formula; symmetry; system; functional; remark; result
α-Al2O3; R-3c; Ca on Al's site next to Ge on Al's site, charge +1, spin 1/2, about C1 symmetry, nucleus: Al with 6 O at 1.80 to 2.18 Å, 2.18 Å from the atom with the most spin; DD-PBE0 on HSE06 geometries; -; "²⁷Al nuclear quadrupole coupling constant (NQCC) -6.82 MHz; net unpaired spin inside the atomic Voronoi polyhedron -0.008 electrons"
wurtzite AlN; P63mc; interstitial N next to interstitial N, charge -1, spin 1/2, about C1 symmetry, nucleus: Al with 5 N at 1.93 to 2.04 Å, 2.04 Å from the atom with the most spin; r2SCAN on HSE06 geometries; -; "²⁷Al nuclear quadrupole coupling constant (NQCC) -1.91 MHz; net unpaired spin inside the atomic Voronoi polyhedron 0.014 electrons"
orthorhombic Si2N2O; Cmc2_1, No. 36; aluminum substitutional on silicon paired with an aluminum substitutional on silicon, charge 0, spin 1, about C1 symmetry, nucleus: Al with 1 O at 1.68 Å and 3 N at 1.79 to 1.89 Å, part of the defect, 1.86 Å from the atom with the most spin; hybrid DFT (HSE06); -; "²⁷Al nuclear quadrupole coupling constant (NQCC) -9.48 MHz; quadrupolar asymmetry parameter ηQ 0.74; net unpaired spin inside the atomic Voronoi polyhedron -0.003 electrons; net s-electron spin within the atom's projector augmented-wave sphere -0.006 electrons; local p-channel spin population (PAW-sphere projection) -0.011 electrons; Nd↑ − Nd↓ in the atom's PAW sphere 0.004 electrons"
rutile GeO2; P4_2/mnm, No. 136; aluminum substitutional on germanium paired with an oxygen vacancy defect, charge 0, spin 1/2, about C2v symmetry, nucleus: Al with 5 O at 1.77 to 1.86 Å, part of the defect, 3.72 Å from the atom with the most spin; hybrid DFT (HSE06); this charge is never the stable one; "²⁷Al nuclear quadrupole coupling constant (NQCC) 5.88 MHz; quadrupolar asymmetry parameter ηQ 0.81; net unpaired spin inside the atomic Voronoi polyhedron 0.035 electrons; local p-channel spin population (PAW-sphere projection) 0.001 electrons; Nd↑ − Nd↓ in the atom's PAW sphere 0.001 electrons"